compound, system, theory, remark, "infrared intensity (per cell, field normal to the surface) [km/mol]"
OH-terminated amorphous SiO2 (4.1 OH nm⁻²), "band of the symmetric C-H stretch of CH3 bonded to N (2 modes per cell) at the reacting site before the step (O)2Hf(NEtMe)2* + H2O → (O)2Hf(NEtMe)(OH)* + HNEtMe (earlier: Hf(NEtMe)4 binds at O-H and loses NEtMe as HNEtMe, then the grafted group loses NEtMe as HNEtMe to another O-H), simulation cell of 1.5 nm²", rev-vdW-DF2, "not checked against measurements; one small patch, and a learned potential made the glass", 130